Computed values

| compound | symmetry | system | method | remark | formation energy from the elements [eV per atom] | experiment |
|---|---|---|---|---|---|---|
| Ga3InAs4 | P3m1 | - | PET-MAD-S 1.6+D3(BJ) (machine-learned potential) | - | -0.39 | - |
| orthorhombic LiAgF2 (lithium silver fluoride) | #31 | - | SevenNet-0+D3(BJ) (machine-learned potential) | doubtful: it relaxed to a cell whose proportions differ from the given one's by over 8% | -1.91 | - |
| monoclinic Pb4SSe2Te | #12 | - | PET-OMAD-S (machine-learned potential) | - | -0.48 | - |
| HfSnSe2Te2 | - | ultrathin sheet | r2SCAN | doubtful: it includes the strain energy of another functional's geometry | -0.69 | - |
| tetragonal copper magnesium tin selenide | #121 | - | PET-OMat-S (machine-learned potential) | - | -0.52 | - |
| NbTi2C2Si | P-6m2 | - | r2SCAN | - | -0.87 | - |
| hexagonal magnesium sulphide | #186 | - | PBEsol | - | -1.43 | MgS (Fm-3m): formation enthalpy = -347 kJ/mol, or -1.8 eV/atom (298 K) |
| monoclinic Mo-Ag compound Mo7Ag | #12 | - | PET-OMat-S (machine-learned potential) | - | 0.25 | - |
| cubic BaBiO3 | Fm-3m | - | rev-vdW-DF2 | doubtful: it includes the strain energy of another functional's geometry | -2.02 | - |
| tetragonal LiAuSb (lithium gold antimonide) | #129 | - | PBEsol | - | -0.18 | - |
| BiRuAl2O6 | R3 | - | PBEsol | - | -1.95 | - |
| monoclinic CsBaSb4 (cesium barium antimonide) | #6 | - | TPSS | doubtful: it includes the strain energy of another functional's geometry | -0.55 | - |
| Ta2MoC3 | I4/mmm | - | PET-OMat-S (machine-learned potential) | - | -0.39 | - |
| tetragonal bismuth scandate | #140 | - | PBEsol | doubtful: it includes the strain energy of another functional's geometry | -2.41 | - |
| trigonal NbMoSe3Te | #156 | - | MACE-MPA-0 (machine-learned potential) | doubtful: it includes the strain energy of another functional's geometry | -0.66 | - |
| trigonal Ni2CoInSb (nickel cobalt indium antimonide) | #156 | - | WC | - | 0.05 | - |